Simulation summary

| Compound | Symmetry | Functional | Compression modulus [GPa] |
|---|---|---|---|
| tetragonal Hg2STe | P-4m2, No. 115 | DFT-LDA | 54 |
| Cd4Te2SeS | P-42m | GGA-PBEsol | 49 |
| Al3InN4 | P-43m | GGA-PBEsol | 182 |
| rhombohedral F4KY | R-3m, No. 166 | GGA-PBE | 49 |
| LaYNb2O8 | C2 | GGA-PBEsol | 141 |
| orthorhombic N3VW2 | Amm2, No. 38 | PET-OMat-S (machine-learned potential) | 361 |
| cubic CdO4Zn3 | P-43m, No. 215 | GGA-PBE | 118 |
| rhombohedral Al3In3O12W | R3, No. 146 | MACE-MPA-0 (machine-learned potential) | 154 |
| trigonal BGaP2 | P3m1, No. 156 | GGA-PBEsol | 112 |
| tetragonal PbS2Sn | P4/mmm, No. 123 | GGA-PBEsol | 62 |
| trigonal CdMgO6Zn4 | P3, No. 143 | GGA-PBEsol | 133 |
| TiNi4As2 | P42/mnm | PET-OMat-S (machine-learned potential) | 167 |